Computed values

DFT-PBE gives Ni2AgSn (space group Fm-3m) (+2.4% biaxial strain in the (111) plane) a density of states at the Fermi level of 0.614 states/eV per atom, a mean Fermi velocity of 5.853 10⁵ m/s, an energy relative to the unstrained cell of 12.14 meV/atom and a mean in-plane stress, positive in tension of 5.365 GPa.
DFT-PBE predicts that Al₂CuAg (space group #10) ((001) biaxial strain, ε = -2.4%) has a density of states at the Fermi level of 0.321 states/eV per atom, a mean Fermi velocity of 9.111 10⁵ m/s, an energy relative to the unstrained cell of 6.144 meV/atom and a mean in-plane stress, positive in tension of -2.165 GPa.
DFT-r2SCAN gives ZrCo₂Si₂ (space group #139) a density of states at the Fermi level of 0.408 states/eV per atom.
r2SCAN+D3(BJ)-ATM predicts that SnTiSe₄ (space group #164) has a density of states at the Fermi level of 0.068 states/eV per atom.
optB88-vdW gives MoReS₂Se₂ (space group #156) a density of states at the Fermi level of 0.776 states/eV per atom.
DFT-PBEsol gives CoRb₂Se₂ (space group #72) (remark: not the ground state) a density of states at the Fermi level of 0.834 states/eV per atom, a spin polarisation near the Fermi level of -99.86 % and a largest spin moment on one atom of 2.146 μB.
optB88-vdW predicts that CrNb₃N₄ (space group #44) has a density of states at the Fermi level of 0.363 states/eV per atom.
DFT-PBEsol predicts that bcc Fe (space group Im-3m) has a density of states at the Fermi level of 0.948 states/eV per atom, a mean Fermi velocity of 4.168 10⁵ m/s, a spin polarisation near the Fermi level of 48.06 %, a shear modulus (Hill average) of 102.0 GPa, a Young's modulus (Hill average) of 265.7 GPa and an elastic constant C11 of 320.7 GPa. As measured, it has a shear modulus of 80.26 GPa (alpha, bcc), a Young's modulus of 211 GPa (ferrite (bcc), 293 K, dynamic technique) and a C11 of 237 GPa (α, bcc, single crystal, 298 K).
DFT (LDA) predicts that PtMn₃ (space group #194) has a density of states at the Fermi level of 0.484 states/eV per atom.
DFT-PBEsol predicts that SbAuS₃ (space group #161) (under 0.5 GPa pressure) has a density of states at the Fermi level of 0.456 states/eV per atom.
r2SCAN+rVV10 predicts that ZrTe₂ (space group #164) (using the IrTe₂ cell parameters) has a density of states at the Fermi level of 0.304 states/eV per atom and a mean Fermi velocity of 3.821 10⁵ m/s.
PBE+SOC predicts that rock-salt TaC has a density of states at the Fermi level of 0.308 states/eV per atom and a mean Fermi velocity of 9.866 10⁵ m/s.
DFT-PBE gives CoTe (space group #194) ((0001) biaxial strain, ε = +1.5%) a density of states at the Fermi level of 0.887 states/eV per atom, an energy relative to the unstrained cell of 5.178 meV/atom and a mean in-plane stress, positive in tension of 3.058 GPa.
DFT (LDA) gives TaMoTe₄ (space group #187) a density of states at the Fermi level of 0.663 states/eV per atom.
DFT-r2SCAN gives TiHfSi₂ (space group #26) (remark: doubtful) a density of states at the Fermi level of 0.233 states/eV per atom.
vdW-DF-cx gives WHfS₃Se (space group #156) a density of states at the Fermi level of 0.249 states/eV per atom.
DFT-PBE predicts that NbGe₂ (space group #70) has a density of states at the Fermi level of 0.434 states/eV per atom.
PBE+rVV10L predicts that Zr3N (space group R-3c) (-0.75% biaxial strain in the (0001) plane) has a density of states at the Fermi level of 0.830 states/eV per atom.
DFT-PBE predicts that Ni₆CSn₂ (space group #189) has a density of states at the Fermi level of 0.338 states/eV per atom, a shear modulus (Hill average) of 34.12 GPa, a Young's modulus (Hill average) of 95.34 GPa, an elastic constant C11 of 179.5 GPa, an elastic constant C12 of 147.3 GPa and an elastic constant C13 of 134.4 GPa.
WC predicts that Zn₂PdPt (space group #47) ((001) biaxial strain, ε = -2%) has a density of states at the Fermi level of 0.197 states/eV per atom, a mean Fermi velocity of 11.28 10⁵ m/s, an energy relative to the unstrained cell of 10.77 meV/atom and a mean in-plane stress, positive in tension of -6.052 GPa.
DFT-PBEsol predicts that MgCoO2 (space group R-3m) has a density of states at the Fermi level of 0.682 states/eV per atom, a mean Fermi velocity of 1.436 10⁵ m/s, a spin polarisation near the Fermi level of -100 % and a largest spin moment on one atom of 2.501 μB.
PBE+D4 gives LaMg₇ (space group #123) ((001) biaxial strain, ε = -2%) (remark: doubtful) a density of states at the Fermi level of 0.481 states/eV per atom.
DFT-PBEsol gives Ag₅As (space group #155) (+1.6% (0001) biaxial strain, out-of-plane dimension fixed) a density of states at the Fermi level of 0.223 states/eV per atom, an energy relative to the unstrained cell of 5.908 meV/atom and a mean in-plane stress, positive in tension of 3.397 GPa.
DFT-PBEsol predicts that Ni₂NbHf (space group #123) (remark: doubtful) has a density of states at the Fermi level of 1.138 states/eV per atom.
DFT-PBE predicts that NbTa₃C₄ (space group #221) ((001) biaxial strain, ε = +2.4%) has a density of states at the Fermi level of 0.349 states/eV per atom and a mean in-plane stress, positive in tension of 14.65 GPa.
WC gives WC-type WN a density of states at the Fermi level of 0.512 states/eV per atom and a mean Fermi velocity of 7.034 10⁵ m/s.
rVV10 predicts that Ge₂Ga₂Te₅ (space group #164) (under 1 GPa pressure) has a density of states at the Fermi level of 0.413 states/eV per atom.
r2SCAN+SOC predicts that Zn₂Zr (space group #227) (using the TaZn₂ cell parameters) has a density of states at the Fermi level of 1.279 states/eV per atom.
LAK gives W3Ru3AlSi2 (space group P-62m) (at 2 GPa) a density of states at the Fermi level of 0.658 states/eV per atom.
DFT-PBE gives NbWS₂Te₂ (space group #156) (using the WVS₂Te₂ cell parameters) a density of states at the Fermi level of 0.936 states/eV per atom.
r2SCAN+SOC gives AuCs₂SbCl₆ (space group #123) (under 3 GPa pressure) (remark: doubtful) a density of states at the Fermi level of 0.094 states/eV per atom.
DFT-PBEsol gives Nb₂SrBaO₆ (space group #123) (-2.25% (001) biaxial strain, out-of-plane dimension fixed) a density of states at the Fermi level of 0.249 states/eV per atom and a mean in-plane stress, positive in tension of -11.70 GPa.